DFT results

YZnInSe3 (space group Cmcm, #63); r2SCAN+rVV10 shifted to the HSE06 gap; refractive index in the long-wavelength limit: 2.79; clamped-ion dielectric permittivity ε(∞): 7.79; refractive index at 589 nm: 3.12; optical anisotropy Δn in the long-wavelength limit: 0.058; double refraction for 589 nm light: 0.134; photon energy at which the direct absorption coefficient reaches 1 μm⁻¹: 2.38 eV